tetragonal Cu2InBSe4 (I-4); HSE06; computed energy gap: 1.8 eV
Ca2FeSbO6 (P21/c); r2SCAN+U; computed energy gap: 2.5 eV
triclinic Sc7NbB24O48 (P1); HSE06; computed energy gap: 2.4 eV
rhombohedral TlYTe2 (R-3m); HSE06; computed energy gap: 1.0 eV